Computed values

Calculations on the $\mathrm{Cl_{O}}$–$\mathrm{Ta_{Zr}}$ center in monoclinic ZrO$_2$ (charge 0, spin 1, on the O site with 3 Zr at a mean 2.09 Å, about C1 symmetry, nucleus: O with 2 Zr at 2.05 to 2.08 Å and 1 Ta at 2.14 Å, 2.14 Å from the atom with the most spin) with r2SCAN on HSE06 geometries yield a quadrupole coupling eQVzz/h of ¹⁷O of -1.98 MHz and a net spin on the atom (in its Voronoi cell) of 0.064 electrons.
With r2SCAN on HSE06 geometries, we obtain for Tc on Hf's site in monoclinic HfO2 [P21/c] (charge -2, spin 1/2, about C1 symmetry, nucleus: O with 2 Hf at 1.98 to 2.08 Å and 1 Tc at 2.08 Å, 2.08 Å from the atom with the most spin) a quadrupole coupling eQVzz/h of ¹⁷O of -1.62 MHz and a net spin on the atom (in its Voronoi cell) of 0.025 electrons.